DFT results

GGA-PBEsol predicts that tetragonal MnCo3Ga4 (space group P4/mmm) (+2% uniaxial strain along [001]) (remark: without LO-TO splitting) has a highest Γ-point phonon frequency of 260 1/cm.

r2SCAN+D3(BJ) predicts that BaB2GeO6 (space group R-3) has a lowest q = 0 optical phonon frequency ν_opt (minus sign if imaginary) of 108.2 1/cm, a direction-averaged optical dielectric constant of 3.102, a directionally averaged long-wavelength refractive index of 1.761 and a linear birefringence (e-ray index minus o-ray index) of -0.092.

GGA-PBEsol gives trigonal Ta3ZrW2C3 (space group P3m1) (remark: without LO-TO splitting) a highest Γ-point phonon frequency of 663 1/cm.

WC predicts that orthorhombic MoSnPb (space group Ima2) (remark: doubtful: it includes the strain energy of another functional's geometry) has a ΔH_f of 0.16 eV/atom.

GGA-PBEsol predicts that orthorhombic Pb2SeS3 (space group Fmm2) (remark: doubtful: the cell and its end members may not have kept one structure) has a mixing enthalpy with respect to I4/mcm PbSe2 and I4/mcm PbS2 of 10.72 meV atom⁻¹.

GGA-PBEsol predicts that triclinic MgSc2SeSTe2 (space group P1) has a transverse wave speed c_T in a polycrystalline solid of 1.365 km s⁻¹ and a Debye temperature from elastic constants of 145.4 K.

PET-OMAD-S (machine-learned potential) predicts that tetragonal HfZrCB (space group P4/mmm) (remark: without LO-TO splitting) has a highest Γ-point phonon frequency of 604 1/cm.

PBEsol+DMFT predicts that cubic Ta2CrCu (space group Fm-3m) has a long-time d-shell moment in the paramagnet (maximum over sites) of 0.150 μ_B, a largest equal-time local magnetic moment of any d shell of 1.752 μ_B and a m*/m_band of 1.077.

GGA-PBEsol gives ceria (CeO2) (space group Fm-3m) (-1% biaxial strain in the (001) plane) a strain-induced change in total energy of 3.663 meV atom⁻¹ and a half-trace of the in-plane stress tensor (compression negative) of -4.124 GPa.

GGA-PBEsol predicts that rhombohedral CsBrCl2 (space group R-3m) has a theoretical density of 3.674 g/cm3, an average nearest-neighbor distance ⟨d_NN⟩ of 2.664 Å, a cell length a of 6.148 Å, a unit-cell edge length c of 11.75 Å and a mean Cs-site bond distance (CN = 8) of 3.553 Å.

r²SCAN gives tetragonal RuCuIn (space group P4/nmm) a density of electronic states g(E) within roughly 0.2 eV on either side of the Fermi level of 0.596 states/eV per atom.

PET-MAD-S 1.6 (machine-learned potential) predicts that triclinic In2GaAlSb3As (space group P1) (+2% biaxial strain in the (001) plane) (remark: without LO-TO splitting) has a highest Γ-point phonon frequency of 316 1/cm.